First-principles data

Q: What does r²SCAN give for an O atom (bonded to 2 In and 1 Zn; 2.65 Å from the defect) at an O vacancy (charge +2; the missing O was bonded to 1 In, 1 Ga and 1 Zn; nearest metals Zn at 1.8 Å, Ga at 2.0 Å, In at 2.6 Å, In at 3.3 Å and In at 3.4 Å) in non-crystalline In–Ga–Zn oxide with [In]:[Ga]:[Zn] = 3:1:2 (remark: not checked against measurements; a learned potential made the glass; the structure isn't a minimum in HSE06; without the cell's charged background, about 0.2 eV higher per unit of positive charge; with the core hole its sign may differ)?
A: The O 1s binding energy shift without final-state effects, relative to the O average in the defect-free film is -0.01 eV and the ΔE_B(O 1s, initial state) with respect to the same site in the defect-free cell is -0.06 eV.

Q: What does r²SCAN give for an O atom (neighbours In at 2.08 Å (which has 6 O), In at 2.12 Å (5 O), In at 2.14 Å (5 O)) in amorphous oxide of In and Zn in the atomic ratio 2:1 (quenched structure 4, no defects) (remark: not checked against measurements; a learned potential made the glass)?
A: The O 1s binding energy shift without final-state effects, relative to the O average in the defect-free film is -0.64 eV.

Q: What does r²SCAN give for an O atom (bonded to 1 In and 3 Zn; 2.97 Å from the defect) at two interstitial H from a split H2 (charge 0; as one H on metal and a hydroxyl; the metals nearest to either H are Zn at 1.7 Å, Zn at 1.7 Å, Zn at 2.3 Å, Zn at 2.4 Å and Zn at 2.6 Å) in amorphous oxide of In and Zn in the atomic ratio 1:5 (remark: not checked against measurements; a learned potential made the glass; with the core hole its sign may differ)?
A: The O 1s binding energy shift without final-state effects, relative to the O average in the defect-free film is -0.46 eV and the ΔE_B(O 1s, initial state) with respect to the same site in the defect-free cell is 0.18 eV.

Q: What does r²SCAN give for an O atom (bonded to 1 In, 1 Ga and 1 Zn; 2.47 Å from the defect) at an O vacancy with one H 2.7 Å away (charge -1; as H on metal; the missing O was bonded to 1 In and 2 Zn; the metals nearest to the vacant site are Zn at 1.2 Å, Zn at 1.8 Å, In at 2.3 Å, Ga at 2.9 Å and Ga at 2.9 Å) in amorphous InGaZnO4 (a-InGaZnO4) (remark: not checked against measurements; a learned potential made the glass; metals trap two of the electrons, and in HSE06 such forms are almost never as stable as charge +1; without the cell's charged background, about 0.2 eV higher per unit of positive charge; with the core hole its sign may differ)?
A: The O 1s binding energy shift without final-state effects, relative to the O average in the defect-free film is 0.15 eV and the ΔE_B(O 1s, initial state) with respect to the same site in the defect-free cell is 0.19 eV.

Q: What does r²SCAN give for an O atom (bonded to 2 Ga and 1 Zn; 3.62 Å from the defect) at interstitial H (charge -1; as a hydroxyl; nearest metals Ga at 2.3 Å, Ga at 2.6 Å, Zn at 2.6 Å, Ga at 2.7 Å and In at 2.9 Å) in amorphous In-Ga-Zn oxide (In:Ga:Zn = 3:2:1) (remark: not checked against measurements; a learned potential made the glass; it may ionize in a larger cell; metals trap two of the electrons, and in HSE06 such forms are almost never as stable as charge +1; without the cell's charged background, about 0.2 eV higher per unit of positive charge; with the core hole its sign may differ)?
A: The O 1s binding energy shift without final-state effects, relative to the O average in the defect-free film is 0.30 eV and the ΔE_B(O 1s, initial state) with respect to the same site in the defect-free cell is 0.17 eV.

Task: estimate the r²SCAN result for an O atom (bonded to 3 In and 1 Zn; 3.79 Å from the defect) at an O vacancy (charge 0; the missing O was bonded to 3 In and 1 Zn; nearest metals In at 1.8 Å, In at 2.1 Å, Zn at 2.4 Å, In at 2.4 Å and Ga at 2.9 Å) in non-crystalline In–Ga–Zn oxide with [In]:[Ga]:[Zn] = 3:1:1 (remark: not checked against measurements; a learned potential made the glass; with the core hole its sign may differ).
Answer: O 1s binding energy shift without final-state effects, relative to the O average in the defect-free film -0.01 eV and ΔE_B(O 1s, initial state) with respect to the same site in the defect-free cell 0.20 eV

Q: What does r²SCAN give for an O atom (bonded to 3 Ga; 2.79 Å from the defect) at an O vacancy (charge +2; the missing O was bonded to 3 Ga; nearest metals Ga at 1.8 Å, Ga at 2.0 Å, Ga at 2.4 Å, Ga at 3.2 Å and Ga at 3.2 Å) in amorphous oxide of Ga and Zn in the atomic ratio 5:1 (remark: not checked against measurements; a learned potential made the glass; without the cell's charged background, about 0.2 eV higher per unit of positive charge; with the core hole its sign may differ)?
A: The O 1s binding energy shift without final-state effects, relative to the O average in the defect-free film is 0.56 eV and the ΔE_B(O 1s, initial state) with respect to the same site in the defect-free cell is 0.17 eV.

Task: estimate the r²SCAN result for an O atom (bonded to 1 In, 1 Ga and 1 Zn; 3.13 Å from the defect) at an O vacancy holding two H (charge +2; as one H on metal and a hydroxyl; the missing O was bonded to 1 In, 1 Ga and 1 Zn; nearest metals Ga at 2.1 Å, Zn at 2.2 Å, In at 2.7 Å, Ga at 2.8 Å and Zn at 3.1 Å) in non-crystalline In–Ga–Zn oxide with [In]:[Ga]:[Zn] = 1:4:1 (remark: not checked against measurements; a learned potential made the glass; without the cell's charged background, about 0.2 eV higher per unit of positive charge; with the core hole its sign may differ).
Answer: O 1s binding energy shift without final-state effects, relative to the O average in the defect-free film -0.20 eV and ΔE_B(O 1s, initial state) with respect to the same site in the defect-free cell 0.34 eV

Q: What does r²SCAN give for an O atom (bonded to 1 Ga and 2 Zn; 1.76 Å from the defect) at an O vacancy (charge +2; the missing O was bonded to 2 Ga and 1 Zn; nearest metals Zn at 2.0 Å, Ga at 2.2 Å, Ga at 2.9 Å, Zn at 3.3 Å and Ga at 3.5 Å) in amorphous oxide of Ga and Zn in the atomic ratio 1:1 (remark: not checked against measurements; a learned potential made the glass; without the cell's charged background, about 0.2 eV higher per unit of positive charge; with the core hole its sign may differ)?
A: The O 1s binding energy shift without final-state effects, relative to the O average in the defect-free film is -0.06 eV and the ΔE_B(O 1s, initial state) with respect to the same site in the defect-free cell is 0.03 eV.

Q: What does r²SCAN give for an O atom (bonded to 3 Ga; 3.26 Å from the defect) at interstitial H (charge -1; as a hydroxyl; nearest metals Ga at 2.4 Å, Ga at 2.5 Å, Ga at 2.7 Å, Ga at 3.3 Å and Ga at 3.3 Å) in amorphous Ga2O3 (a-Ga2O3) (remark: not checked against measurements; a learned potential made the glass; metals trap two of the electrons; includes a lasting rearrangement of the glass; without the cell's charged background, about 0.2 eV higher per unit of positive charge; with the core hole its sign may differ)?
A: The O 1s binding energy shift without final-state effects, relative to the O average in the defect-free film is -0.03 eV and the ΔE_B(O 1s, initial state) with respect to the same site in the defect-free cell is 0.10 eV.

Task: estimate the r²SCAN result for an O atom (bonded to 3 In; 2.76 Å from the defect) at an O vacancy with one H 2.6 Å away (charge -1; as H on metal; the missing O was bonded to 3 In; the metals nearest to the vacant site are In at 1.6 Å, In at 2.2 Å, In at 2.5 Å, In at 2.8 Å and Ga at 3.0 Å) in amorphous oxide of In and Ga in the atomic ratio 3:1 (remark: not checked against measurements; a learned potential made the glass; it may ionize in a larger cell; metals trap two of the electrons, and in HSE06 such forms are almost never as stable as charge +1; without the cell's charged background, about 0.2 eV higher per unit of positive charge; with the core hole its sign may differ).
Answer: O 1s binding energy shift without final-state effects, relative to the O average in the defect-free film -0.07 eV and ΔE_B(O 1s, initial state) with respect to the same site in the defect-free cell 0.22 eV

Task: estimate the r²SCAN result for an O atom (bonded to 1 In, 1 Ga and 1 Zn; 3.94 Å from the defect) at interstitial H (charge +1; as a hydroxyl; nearest metals Ga at 2.4 Å, Ga at 2.5 Å, Zn at 2.9 Å, In at 3.1 Å and Ga at 3.2 Å) in non-crystalline In–Ga–Zn oxide with [In]:[Ga]:[Zn] = 1:2:1 (remark: not checked against measurements; a learned potential made the glass; without the cell's charged background, about 0.2 eV higher per unit of positive charge; with the core hole its sign may differ).
Answer: O 1s binding energy shift without final-state effects, relative to the O average in the defect-free film -0.38 eV and ΔE_B(O 1s, initial state) with respect to the same site in the defect-free cell 0.02 eV

Task: estimate the r²SCAN result for an O atom (bonded to 3 Ga; 3.46 Å from the defect) at interstitial H (charge -1; as a hydroxyl; nearest metals Ga at 2.2 Å, Ga at 2.3 Å, Ga at 2.3 Å, Ga at 2.6 Å and Ga at 2.7 Å) in amorphous In-Ga oxide (In:Ga = 1:5) (remark: not checked against measurements; a learned potential made the glass; metals trap two of the electrons, and in HSE06 such forms are almost never as stable as charge +1; includes a lasting rearrangement of the glass; without the cell's charged background, about 0.2 eV higher per unit of positive charge; with the core hole its sign may differ).
Answer: O 1s binding energy shift without final-state effects, relative to the O average in the defect-free film -0.46 eV and ΔE_B(O 1s, initial state) with respect to the same site in the defect-free cell -0.28 eV

Task: estimate the r²SCAN result for an O atom (bonded to 2 In, 1 Ga and 1 Zn; 3.17 Å from the defect) at an O vacancy with one H 4.2 Å away (charge -1; as H on metal; the missing O was bonded to 2 In and 2 Ga; the metals nearest to the vacant site are In at 1.6 Å, Zn at 1.8 Å, Ga at 1.9 Å, Ga at 3.1 Å and Ga at 3.6 Å) in non-crystalline In–Ga–Zn oxide with [In]:[Ga]:[Zn] = 2:3:1 (remark: not checked against measurements; a learned potential made the glass; it may ionize in a larger cell; metals trap two of the electrons, and in HSE06 such forms are almost never as stable as charge +1; without the cell's charged background, about 0.2 eV higher per unit of positive charge; with the core hole its sign may differ).
Answer: O 1s binding energy shift without final-state effects, relative to the O average in the defect-free film -0.59 eV and ΔE_B(O 1s, initial state) with respect to the same site in the defect-free cell -0.05 eV

Task: estimate the r²SCAN result for an O atom (of a hydroxyl; neighbours Ga at 1.90 Å (which has 4 O), Ga at 1.93 Å (4 O); H at 1.000 Å; 1.0 Å from the defect) at interstitial H (charge +1; as a hydroxyl; nearest metals Ga at 2.4 Å, Zn at 2.5 Å, Ga at 2.5 Å, Ga at 2.6 Å and Zn at 3.3 Å) in amorphous oxide of Ga and Zn in the atomic ratio 2:1 (remark: not checked against measurements; a learned potential made the glass; without the cell's charged background, about 0.2 eV higher per unit of positive charge; with the core hole its sign may differ).
Answer: O 1s binding energy shift without final-state effects, relative to the O average in the defect-free film 1.38 eV and ΔE_B(O 1s, initial state) with respect to the same site in the defect-free cell 1.86 eV

Q: What does r²SCAN give for an O atom (bonded to 1 In and 3 Zn; 2.68 Å from the defect) at an O vacancy holding one H (charge +1; as H on metal; the missing O was bonded to 1 In and 3 Zn; nearest metals Zn at 1.9 Å, Zn at 2.3 Å, Zn at 2.5 Å, In at 2.8 Å and Zn at 3.8 Å) in non-crystalline In–Ga–Zn oxide with [In]:[Ga]:[Zn] = 2:1:2 (remark: not checked against measurements; a learned potential made the glass; without the cell's charged background, about 0.2 eV higher per unit of positive charge; with the core hole its sign may differ)?
A: The O 1s binding energy shift without final-state effects, relative to the O average in the defect-free film is -0.14 eV and the ΔE_B(O 1s, initial state) with respect to the same site in the defect-free cell is 0.01 eV.